Calculated properties

* Pd2Ge (I4/mmm), (100)-oriented surface, 13.9 Å thin film: LDA (remark: doubtful: it includes the strain energy of another functional's geometry) E_surf 1.4 J m⁻²
* Be2ZnSe3 (Cc), (010)-oriented surface, 5.6 Å thin film: BEEF-vdW (remark: doubtful: it includes the strain energy of another functional's geometry) E_surf 0.5 J m⁻²
* NbWMo2 (P4/mmm), neutral Mo_Nb center, calculated in a cell of 32 atoms: PBEsol DOS within ~0.4 eV of EF 0.491 states/eV per atom
* Nb4AgAu3In4 (Imm2): r²SCAN mean nearest-neighbour (NN) distance of silver for a coordination number of 11 2.953 Å
* Y4CuIn (P21/m), Sc substituting for Y (12-fold site), 1 in 16: r²SCAN unit-cell edge length a 5.265 Å, cell parameter along the b axis 7.127 Å, length of lattice vector c 8.645 Å, doped-site bond distance d_avg, averaged over the 12 nearest neighbours 3.381 Å, ΔV_atom/V_atom -1.199 %
* HfPd2In (P4/mmm): HSE06 DOS within ~0.4 eV of EF 0.365 states/eV per atom
* V2IrRh5 (Amm2): HSE12s DOS within ~0.4 eV of EF 0.467 states/eV per atom
* IrCo2Al4 (R-3m), (0001) surface, 12.9 Å film: PBEsol E_surf 1.9 J m⁻²